When MnAu$_2$Zn$_3$ (space group #65) is calculated with r²SCAN, the largest spin moment within a sphere is 3.94 μB.

We ran r²SCAN on RbBaZnF6 (space group Imma) and found that its largest spin moment within a sphere is 0.29 μB, its mean spin splitting in the top 1 eV of filled states is 0.004 eV, its mean spin splitting in the bottom 1 eV of empty states is 0.015 eV and its best other order less best altermagnet is 0.5 meV per magnetic atom.

We ran r²SCAN on Fe$_2$RuPt$_9$ (space group #123) and found that its largest spin moment within a sphere is 3.59 μB.

When MnRu6Si5 (space group Cmmm) is calculated with r²SCAN, the largest spin moment within a sphere is 3.55 μB.

We ran r²SCAN+rVV10 on Ag$_5$AuCl$_{12}$ (space group #2) and found that its largest spin moment within a sphere is 0.38 μB.

We ran r²SCAN+rVV10 on Rb$_3$Ti$_3$Te$_{11}$ (space group #14) and found that its largest spin moment within a sphere is 0.37 μB and its best other order less best altermagnet is -2.7 meV per magnetic atom.

When HfCoCuAl (space group #216) is calculated with r²SCAN, the largest spin moment within a sphere is 1.38 μB.

When Hf3CoSi3 (space group C2/m) is calculated with r²SCAN, the largest spin moment within a sphere is 0.80 μB.

When V2Pd13 (space group P-1) is calculated with r²SCAN, the largest spin moment within a sphere is 1.32 μB.

We ran r²SCAN on Sr3MgRh2O9 (space group P-3m1) and found that its largest spin moment within a sphere is 0.88 μB.

We ran r²SCAN on Fe2PdSe4 (space group C2/m) and found that its largest spin moment within a sphere is 3.29 μB.

When K$_2$UZr$_2$Te$_6$ (space group #12) is calculated with r²SCAN+rVV10, the largest spin moment within a sphere is 2.58 μB.